Formula	Space group	Case	Theory	Remark	Result
As7 B1 Ga5 In1	R3m, rhombohedral	uniaxial [0001] strain of -1.5%	PET-OMAD-S+D3(BJ) (machine-learned potential)	-	ΔE vs. the undeformed cell 2.005 meV atom⁻¹; uniaxial tensile stress (negative in compression) -2.035 GPa
Fe1 Hf1 Ni1 Si2	I-4m2, tetragonal	uniaxial [001] strain of -1.6%	PET-OMat-S (machine-learned potential)	-	ΔE vs. the undeformed cell 2.302 meV atom⁻¹; uniaxial tensile stress (negative in compression) -3.424 GPa
GaAlNP	P3m1	-2.25% uniaxial strain along [11-20], other dimensions held	HSE06 hybrid DFT	-	ΔE vs. the undeformed cell 4.875 meV atom⁻¹; uniaxial tensile stress (negative in compression) -4.601 GPa
hexagonal magnesium diboride	-	[1-100], [11-20] shear strain component = +3%	CHGNet 0.3.0 (machine-learned potential)	-	ΔE vs. the undeformed cell 1.427 meV atom⁻¹; shear stress component 1.658 GPa
C2 Li1 Lu1 O6	R-3, rhombohedral	uniaxial [0001] strain of +1.6%	DFT (PBEsol)	-	ΔE vs. the undeformed cell 0.634 meV atom⁻¹; uniaxial tensile stress (negative in compression) 1.211 GPa
Ga1 In1 S1 Se1	R3m, rhombohedral	(0001) biaxial strain, ε = -1%	r²SCAN+D3(BJ)	-	ΔE vs. the undeformed cell 1.858 meV atom⁻¹; ⟨σ_∥⟩ (tension positive) -1.140 GPa
Ba1 Cu2 Ge1 Se4	I222, orthorhombic	(001) biaxial strain, ε = -0.75%	r²SCAN+rVV10	-	ΔE vs. the undeformed cell 0.698 meV atom⁻¹; ⟨σ_∥⟩ (tension positive) -0.586 GPa
As3 Au4 P1 Sr4	Imm2, orthorhombic	(001) biaxial strain, ε = -1.5%	r2SCAN meta-GGA	-	ΔE vs. the undeformed cell 2.680 meV atom⁻¹; ⟨σ_∥⟩ (tension positive) -1.133 GPa
zincblende beryllium monosulfide	F-43m, cubic	(110) biaxial strain, ε = -1%	PET-OMat-S (machine-learned potential)	-	ΔE vs. the undeformed cell 1.904 meV atom⁻¹; ⟨σ_∥⟩ (tension positive) -2.163 GPa
rhombohedral tungsten(IV) sulfide	-	uniaxial [11-20] strain of +1%	GFN1-xTB (tight binding)	doubtful: it relaxed to a cell whose proportions differ from the given one's by over 8%	ΔE vs. the undeformed cell 1.014 meV atom⁻¹; uniaxial tensile stress (negative in compression) 1.897 GPa
Al1 Ga1 S1 Se2	Cc, monoclinic	(001) biaxial strain, ε = -4.5%	PET-MAD-S 1.6 (machine-learned potential)	-	ΔE vs. the undeformed cell 31.71 meV atom⁻¹; ⟨σ_∥⟩ (tension positive) -5.275 GPa
Ba1 Nb2 O8 Ti1	P-3m1, trigonal	uniaxial [11-20] strain of +3%	PET-OMat-S+D3(BJ) (machine-learned potential)	-	ΔE vs. the undeformed cell 3.922 meV atom⁻¹; uniaxial tensile stress (negative in compression) 2.467 GPa